Calculations on an excess hydrogen atom in a-Ta<sub>50</sub>C<sub>25</sub>N<sub>25</sub> (single cell, lowest-energy site, Ta neighbors at 1.91, 2.01 and 2.02 Å, no ZPE) with r²SCAN (remark: not checked against measurements; a learned potential made the glass) yield a solution energy per atom at the most stable site relative to H<sub>2</sub> gas of -0.60 eV.